First-principles data

* SiCl adsorbed on Rh(100), periodic surface cell of 1.16 square nanometres: optB88-vdW//rev-vdW-DF2 (remark: lies above a mixture of thinner and denser layers in rev-vdW-DF2) adsorbate formation energy, averaged over all adsorbates at 3.4/nm², with respect to SiH₄(g), HCl(g) and H₂(g) -3.55 eV, adsorbate formation energy, averaged over all adsorbates at 5.2/nm², with respect to SiH₄(g), HCl(g) and H₂(g) -3.59 eV
* Si(100)(2×1) with two H atoms per dimer (one on each Si), etch step (*Si)2(*SiH)SiH + H2O2(g) → (*Si)(*SiH)SiH(OH) + *Si(OH) (H2O2 breaking the Si-Si back bond; biaxially strained by +2%), lateral cell size: 1.23 nm²: r2SCAN+rVV10 (remark: its k-points omit Γ, so the gap may be too wide) vacuum-aligned HOMO level of the starting slab -5.44 eV, LUMO level of the slab before the etch step (E_vac = 0) -3.79 eV, highest occupied energy level of the slab relative to vacuum after the reaction step and removal of any gaseous product -5.21 eV, lowest unoccupied eigenvalue of the reacted slab, referenced to the vacuum level, with no gas-phase products present -3.41 eV